First-principles data

Within GGA-PBEsol, TiAg2Al [P4mm] is found to have a resistivity times mean free path, ρλ (mean over directions) of 10.98 10⁻¹⁶ Ω m², a resistivity times mean free path, ρλ (in the basal plane) of 10.91 10⁻¹⁶ Ω m², a resistivity times mean free path, ρλ (along c) of 11.11 10⁻¹⁶ Ω m², a Poisson's ratio (Hill average) of 0.324, a longitudinal speed of sound in a polycrystal of 4.983 km/s and a transverse speed of sound in a polycrystal of 2.541 km/s.
L10 TiGa [P4/mmm] was studied in GGA-PBEsol, where its resistivity times mean free path, ρλ (mean over directions) equals 9.405 10⁻¹⁶ Ω m², its resistivity times mean free path, ρλ (in the basal plane) equals 8.425 10⁻¹⁶ Ω m², its resistivity times mean free path, ρλ (along c) equals 12.25 10⁻¹⁶ Ω m², its Poisson's ratio (Hill average) equals 0.254, its longitudinal speed of sound in a polycrystal equals 5.976 km/s and its transverse speed of sound in a polycrystal equals 3.432 km/s.
Within GGA-PBEsol, L10 PdZn [P4/mmm] is found to have a resistivity times mean free path, ρλ (mean over directions) of 10.99 10⁻¹⁶ Ω m², a resistivity times mean free path, ρλ (in the basal plane) of 14.89 10⁻¹⁶ Ω m², a resistivity times mean free path, ρλ (along c) of 7.208 10⁻¹⁶ Ω m², a Poisson's ratio (Hill average) of 0.346, a longitudinal speed of sound in a polycrystal of 4.848 km/s and a transverse speed of sound in a polycrystal of 2.355 km/s.
Within r²SCAN, WMo2Pt [P4/mmm] is found to have a resistivity times mean free path, ρλ (mean over directions) of 6.032 10⁻¹⁶ Ω m², a resistivity times mean free path, ρλ (in the basal plane) of 6.363 10⁻¹⁶ Ω m², a resistivity times mean free path, ρλ (along c) of 5.463 10⁻¹⁶ Ω m², a Poisson's ratio (Hill average) of 0.316, a longitudinal speed of sound in a polycrystal of 5.449 km/s and a transverse speed of sound in a polycrystal of 2.829 km/s.
In experiments on Ti (P63/mmc), the Poisson's ratio is 0.321 (isotropic), the longitudinal speed of sound is 6.33 km/s (polycrystal, 293 K) and the transverse speed of sound is 3.1 km/s. Within r²SCAN, alpha-Ti [P63/mmc] is found to have a resistivity times mean free path, ρλ (mean over directions) of 12.02 10⁻¹⁶ Ω m², a resistivity times mean free path, ρλ (in the basal plane) of 13.01 10⁻¹⁶ Ω m², a resistivity times mean free path, ρλ (along c) of 10.42 10⁻¹⁶ Ω m², a Poisson's ratio (Hill average) of 0.305, a longitudinal speed of sound in a polycrystal of 6.401 km/s and a transverse speed of sound in a polycrystal of 3.392 km/s.
NiIr3 [P4/mmm] was studied in GGA-PBEsol, where its resistivity times mean free path, ρλ (mean over directions) equals 4.848 10⁻¹⁶ Ω m², its resistivity times mean free path, ρλ (in the basal plane) equals 4.532 10⁻¹⁶ Ω m², its resistivity times mean free path, ρλ (along c) equals 5.637 10⁻¹⁶ Ω m², its Poisson's ratio (Hill average) equals 0.260, its longitudinal speed of sound in a polycrystal equals 5.482 km/s and its transverse speed of sound in a polycrystal equals 3.123 km/s.
HfNbB2 [R-3m] was studied in r²SCAN, where its resistivity times mean free path, ρλ (mean over directions) equals 9.644 10⁻¹⁶ Ω m², its resistivity times mean free path, ρλ (in the basal plane) equals 9.597 10⁻¹⁶ Ω m², its resistivity times mean free path, ρλ (along c) equals 9.739 10⁻¹⁶ Ω m², its Poisson's ratio (Hill average) equals 0.249, its longitudinal speed of sound in a polycrystal equals 6.316 km/s and its transverse speed of sound in a polycrystal equals 3.651 km/s.
Within GGA-PBEsol, RuCuAl2 [P4/mmm] is found to have a resistivity times mean free path, ρλ (mean over directions) of 11.97 10⁻¹⁶ Ω m², a resistivity times mean free path, ρλ (in the basal plane) of 11.95 10⁻¹⁶ Ω m², a resistivity times mean free path, ρλ (along c) of 12.01 10⁻¹⁶ Ω m², a Poisson's ratio (Hill average) of 0.274, a longitudinal speed of sound in a polycrystal of 6.495 km/s and a transverse speed of sound in a polycrystal of 3.623 km/s.
Within GGA-PBEsol, Ru3Ag [P4/mmm] is found to have a resistivity times mean free path, ρλ (mean over directions) of 5.084 10⁻¹⁶ Ω m², a resistivity times mean free path, ρλ (in the basal plane) of 4.095 10⁻¹⁶ Ω m², a resistivity times mean free path, ρλ (along c) of 9.838 10⁻¹⁶ Ω m², a Poisson's ratio (Hill average) of 0.298, a longitudinal speed of sound in a polycrystal of 5.788 km/s and a transverse speed of sound in a polycrystal of 3.107 km/s.
LaInGe [P6_3/mmc] was studied in GGA-PBEsol, where its resistivity times mean free path, ρλ (mean over directions) equals 36.40 10⁻¹⁶ Ω m², its resistivity times mean free path, ρλ (in the basal plane) equals 34.72 10⁻¹⁶ Ω m², its resistivity times mean free path, ρλ (along c) equals 40.29 10⁻¹⁶ Ω m², its Poisson's ratio (Hill average) equals 0.279, its longitudinal speed of sound in a polycrystal equals 3.902 km/s and its transverse speed of sound in a polycrystal equals 2.160 km/s.
Ta2WCu [P4/mmm] was studied in r²SCAN, where its resistivity times mean free path, ρλ (mean over directions) equals 9.486 10⁻¹⁶ Ω m², its resistivity times mean free path, ρλ (in the basal plane) equals 10.21 10⁻¹⁶ Ω m², its resistivity times mean free path, ρλ (along c) equals 8.304 10⁻¹⁶ Ω m², its Poisson's ratio (Hill average) equals 0.367, its longitudinal speed of sound in a polycrystal equals 4.382 km/s and its transverse speed of sound in a polycrystal equals 2.008 km/s.
Within GGA-PBEsol, Li3Au [Fm-3m] (remark: doubtful: the result may have an error that comes from the set-up or the analysis) is found to have a resistivity times mean free path, ρλ (mean over directions) of 12.54 10⁻¹⁶ Ω m².